Calculated properties

According to transition-state theory on HSE06-D3(BJ)//r2SCAN+rVV10 with a ωB97M-V cluster correction, the reaction SiH2Cl2(g) → SiH2Cl* + Cl* (dissociative adsorption) at the two atoms of one dimer (bare Si and bare Si) on otherwise H-covered Si(001)-2×1, with one C atom in the nearest like top site that isn't bonded to the site (2.36 nm² cell) (remark: r2SCAN+rVV10 missed its lab check on barriers) has a log10 of the rate constant in s⁻¹ from the adsorbed state at 800 °C of 10.9 and a log10 of the rate constant in s⁻¹ from the adsorbed state at 1000 °C of 11.0.

At the r2SCAN ΔSCF on r2SCAN+rVV10 geometries level, a Cl atom (in ClMoO2; bonded to Mo, and to W of the surface) of reacted MoO2Cl2 (split into ClMoO2 (on W) and Cl (on W)) on bare W(110) (coverage 0.88 per nm²) (remark: not checked against measurements; other products may be lower) shows a Cl 2p3/2 binding energy plus the adsorbate-free surface's work function minus the 2p3/2 binding energy of Cl bonded to Mo in gaseous MoO$_2$Cl$_2$ of -2.77 eV, an initial-state term of ΔE$_B$(Cl 2p3/2) relative to Cl attached to Mo in MoO$_2$Cl$_2$ gas, after adding the work function Φ of the adsorbate-free surface of -0.14 eV and an electronic relaxation part of the work-function-corrected chlorine 2p3/2 XPS shift vs. Cl attached to Mo in MoO$_2$Cl$_2$ vapour (Φ of the adsorbate-free surface added) of -2.63 eV.

According to RPBE, the (221)[1$\bar{1}$0] STGB in C11b WSi$_2$ (remark: not checked against measurements) has an E$_{GB}$ of 1.646 J m-2.

According to HISS, hydrogen interstitial close to the amorphous HfO$_2$/amorphous InGaZn$_4$O$_7$ interface (4.7 Å into the amorphous HfO2 from interface 1, bonded to 1 O at charge +1, bonded to 3 Hf at charge -1) (remark: one site in one model; shallow levels aren't counted) has a stable defect charge from VBM to CBM of amorphous InGaZn$_4$O$_7$ of 1 e.

According to HSE06 on r2SCAN geometries, an extra Ru atom in amorphous Zn2SiO4 (charge +2, Fermi level at mid-gap, mean over cells' lowest sites) (remark: not checked against measurements; a learned potential made the glass) has an E$_{sol}$ (ref. free Ru atom) of -3.96 eV.

According to ωB97M-V/SMD//B3LYP-D4 with 12 explicit outer waters, the binding of NO$_3$⁻ to [Ti(OH)$_4$(H$_2$O)$_2$] in water with uptake of one H⁺ to form [TiO(NO$_3$)(OH)(H$_2$O)$_3$] and H$_2$O (ligand, in any protonation state: nitrate) (remark: not checked against measurements, and ωB97M-V/SMD's mean absolute error on binding constants is 1.8 log units) has a base-10 logarithm of the equilibrium constant at 25 °C of 4.3 and a standard Gibbs free energy change for the reaction at 25 °C of -24.7 kJ mol⁻¹.

At the DFT (r2SCAN) level, the N interstitial at the coincidence-lattice interface between Al$_3$Sc(111) and Ru(0001) (one solute atom per 0.87 nm², matched at 3:13 surface cells, rotated by 16.1°, Ru strained by 2.7% and 2.7%) (remark: this method missed its lab check; an idealized interface, with no sites tried inside the Ru; the conductor would break within itself first) shows a Rice-Wang embrittlement energy per solute atom, signed negative for embrittlers and positive for cohesion enhancers, solute ending up on the Ru fracture surface of -0.12 eV and a ΔW$_{sep}$ per unit area, solute staying with the Ru slab on separation of -0.02 J m-2.

According to r2SCAN+rVV10, SiHMe3 adsorbed on AlN(0001), with NH2 on three in four of the top Al atoms and NH3 on the rest (coverage 1.00 per nm², intact) (remark: the slab has an unscreened polarization field) has a surface deformation energy of 0.00 eV, a molecular deformation energy on adsorption of 0.00 eV, an interaction energy (E$_{int}$) of the distorted fragments, adsorbate and surface of -0.35 eV and a nonlocal dispersion component of E$_{ads}$ of -0.24 eV.

According to B3LYP-D4/C-PCM, transition state 3 for aqueous-phase rupture of the Si–N bond by HF$_2$⁻ in a Si(NHSiH$_3$)$_2$F-NHSiH$_3$ cluster representing silicon nitride (3 further explicit waters, etchant at 1 mol/L, associative path; at this point: Si-N breaks) has a Si–N distance to the leaving group of 2.681 angstrom and an imaginary frequency magnitude of 61 cm⁻¹.

At the harmonic transition-state theory on r2SCAN+rVV10//rev-vdW-DF2 level, breakdown of CCN already adsorbed on Al/Sc-terminated Al$_3$Sc(111) into CN* and adsorbed C (remark: the same calculation in rev-vdW-DF2 missed its lab check on barriers) shows a lg(k$_{fwd}$/s⁻¹) at 200 °C of -3.7, a lg(k$_{fwd}$/s⁻¹) at 300 °C of -0.8 and a lg(k$_{fwd}$/s⁻¹) at 400 °C of 1.3.

At the ωB97M-V//ωB97X-D3(BJ) level, an intermediate of the gas-phase reaction Hf(N(CH3)2)3Cp + SiH(NH2)3 → HfH(N(CH3)2)2Cp + Si(NH2)3(N(CH3)2) (singlet, with both the old and the new bonds; second reactant: a molecular model of a hydride on nitride; surface modeled: silicon nitride) (remark: not checked against measurements) shows a H − H(separated reactants) at 298 K of -30.0 kJ mol⁻¹.

According to r2SCAN + a Boltzmann size-effect model, AuAl (space group No. 11) ((001) top surface, current in that plane and perpendicular to [010], single crystal with fully diffuse surfaces) (remark: not checked against measurements; its bulk resistivity comes from a calculation that missed its lab check) has a resistivity of a 5 nm wide square wire at 295 K of 42.1 micro-ohm cm, a resistivity of a 10 nm wide square wire at 295 K of 30.9 micro-ohm cm and a resistivity of a 20 nm wide square wire at 295 K of 24.8 micro-ohm cm.

At the transition-state theory on r2SCAN+rVV10 level, a lone Cu adatom on an Sn-doped Cu(111) surface (1/4 of top-layer sites substituted) (remark: not checked against measurements; the added element's arrangement is assumed; the prefactor is assumed, and may be tenfold off) shows a single-path rate of place exchange between adatom and surface atom at 25 °C of 6.8e-05 s⁻¹, a single-path rate of place exchange between adatom and surface atom at 100 °C of 0.15 s⁻¹, a single-path rate of place exchange between adatom and surface atom at 250 °C of 950 s⁻¹ and a single-path rate of place exchange between adatom and surface atom at 400 °C of 120000 s⁻¹.

At the PBEsol ΔSCF on r2SCAN geometries level, Hf at the Ga position (HfGa) in IGZO (InGaZnO$_4$) (space group No. 10) (Ga and Zn ordered in rows, charge +1, atom: Ga with 5 O at 1.87 to 2.41 Å, 3.2 Å from the defect) (remark: such values missed their lab check, which had only other elements) shows a ΔBE(Ga 2p) vs. defect-free bulk of 0.51 eV.

At the r2SCAN+rVV10 level, thiophene adsorbed on bare Cu2O(111) (coverage 0.81 per nm², intact) shows a closest bonding distance of adsorbate C to surface Cu of 2.07 angstrom, a largest change in C–C bond distance upon adsorption of 0.036 angstrom and a largest change in S-C bond length on adsorption of 0.023 angstrom.

According to r2SCAN with semicore states, an O atom (bonded to 2 In and 1 Ga at 1.87 to 2.20 Å) in amorphous multicomponent oxide with In, Ga and Zn cations in a mole ratio of 2:1:1 (defect-free, quenched sample 2) (remark: such values missed their lab check; a learned potential made the glass) has a ¹⁷O quadrupolar coupling constant C_Q of 4.45 MHz.

According to hybrid DFT (HSE06), LiB (space group P63/mmc) (r2SCAN structure) (remark: the lattice has imaginary phonons at 295 K in one or more functionals) has a specific Sharvin conductance, (0001) plane of 0.725 ×10¹⁵ S/m², a specific Sharvin conductance, (10$\bar{1}$0) plane of 0.202 ×10¹⁵ S/m², a specific Sharvin conductance, (11$\bar{2}$0) plane of 0.205 ×10¹⁵ S/m² and a specific Sharvin conductance, (10$\bar{1}$1) plane of 0.549 ×10¹⁵ S/m².

At the ωB97M-V/C-PCM//B3LYP-D4 level, Si–O bond cleavage in Si(OH)$_2$F-OSiH$_3$ (a cluster model of SiO$_2$) by OH⁻ in aqueous solution (1 further explicit water, etchant at 1 mol/L, associative path) (remark: this method missed its lab check; the change with temperature is unreliable; with so few waters the separated reactants lie too high, so the etchant seems too reactive) shows a base-10 logarithm of the per-bond Eyring rate in s⁻¹ at 80 °C and an etchant concentration of 1 mol L⁻¹ of 6.2.

According to PBEsol on HSE06 geometries, Sn on Si's site next to interstitial O in alpha-quartz SiO2 (space group P3221) (charge +2, spin 1, about C1 symmetry, nucleus: O with 1 Si at 1.62 Å and 1 Sn at 1.94 Å, 2.61 Å from the atom with the most spin) has an isotropic part of the ¹⁷O hyperfine tensor of -3.25 MHz, an axial component of the ¹⁷O hyperfine tensor, (A∥ − A$_{iso}$)/2 of -3.89 MHz, an e²qQ/h for ¹⁷O of -5.52 MHz and a local spin population from Voronoi analysis of 0.046 electrons.

At the r2SCAN molecular dynamics level, one impact of a neutral 6.8 eV Xe atom on uncovered Pt(111) substrate (incident at 30° from the normal, on a line that passes 1.38 Å from Pt at the top and 1.86 Å from Pt at the top, slab at 0 K, depths below the host's highest atom, negative above it) (remark: one trajectory, not a mean) shows a depth z of the projectile 122.8 fs into the simulation of -1.86 angstrom, a depth z of the projectile 152.8 fs into the simulation of -2.08 angstrom, a depth z of the projectile 211.7 fs into the simulation of -2.82 angstrom, a depth z of the projectile 240.4 fs into the simulation of -3.22 angstrom, a depth z of the projectile 269.2 fs into the simulation of -3.62 angstrom and a depth z of the projectile 327 fs into the simulation of -4.40 angstrom.

At the rev-vdW-DF2//r2SCAN+rVV10 level, the reaction SiH3CH3(g) → SiH2CH3* + H* (dissociative adsorption) at neighbouring atoms of two dimers in one row (bare Ge and bare Ge) on clean (001) surface of germanium with 2×1 periodicity (2.56 nm² cell) (remark: r2SCAN+rVV10 missed its lab check on barriers) shows an activation barrier from the adsorbed state of 0.65 eV, an E$_{TS}$ relative to separated reactants of 0.25 eV, an activation energy for the back reaction of 1.34 eV and an energetic span δE, max(E$_j$ − E$_i$) with state j after state i of 0.65 eV.

At the hybrid DFT (HSE06) level, an O interstitial (O$_{\mathrm{i}}$) in rock-salt magnesium oxide (charge +1, spin 1/2, about C2h symmetry, nucleus: O with 6 Mg at 2.09 to 2.17 Å, 2.43 Å from the atom with the most spin, mean of 2 alike) shows a p-orbital spin population in the atom's PAW sphere of 0.036 electrons.

According to DFT (r2SCAN), an O atom (bonded to 1 In and 2 Ga; to 2 In and 2 Ga without the defect; 3.65 Å from the defect) at interstitial H (charge -1; as a hydroxyl; nearest metals In at 2.6 Å, In at 2.6 Å, In at 2.7 Å, Ga at 2.8 Å and Ga at 2.9 Å) in In-Ga-O in the amorphous phase (In:Ga at. ratio 3:1) (remark: not checked against measurements; a learned potential made the glass; it may ionize in a larger cell; metals trap two of the electrons, and in HSE06 such forms are almost never as stable as charge +1; without the cell's charged background, about 0.2 eV higher per unit of positive charge; with the core hole its sign may differ) has an initial-state O 1s binding energy relative to the average for oxygen in the defect-free film of 0.48 eV and a ΔE$_B$(O 1s, initial state) with respect to the same site in the defect-free cell of 0.07 eV.

At the LDA on PBEsol geometries level, chlorine atoms randomly occupying ruthenium lattice sites in ruthenium aluminide (RuAl) (space group No. 221) (6.1 per 100 lattice sites, or 12% of the Ru sites) (remark: many defects may have changed form on relaxing) shows a N(E$_F$) of 0.56 states/(eV atom).